First-principles data

Calculations on N-decorated O vacancy near the interface of amorphous HfO₂ on amorphous InGaZn₄O₇ (1.0 Å into the amorphous HfO2 from interface 1) with HISS (remark: one site in one model; a metastable level in HSE06; the glass itself may hold the carrier; the same calculation in HSE06 missed its lab check) yield a (0/-1) charge transition level above the a-InGaZn₄O₇ VBM of 2.79 eV.

With DFT-HSE06, we obtain for near-interfacial V_O defect containing 2 added H atoms, a-Al₂O₃ on a-InGaZn₄O₇ (2.2 Å into the amorphous InGaZn4O7 from interface 1) (remark: one site in one model; the glass itself may hold the carrier; the passivant doesn't stay bonded at the defect; includes a wider rearrangement of the stack; this method missed its lab check) a (+4/+2) charge transition level above the a-InGaZn₄O₇ VBM of 1.75 eV.